Computed values

Calculations on Pt incorporated on the Al sublattice in monoclinic ordered In0.125Al0.875N [Cm, monoclinic] (an ordered alloy, on the 2a site with 4 N neighbours at a mean 1.91 Å) with DD-RSH-CAM yield a distance from the Pt atom to its nearest neighbour, N (charge -3) of 2.08 Å and a displacement of the Pt atom from the lattice site (charge -3) of 0.74 Å.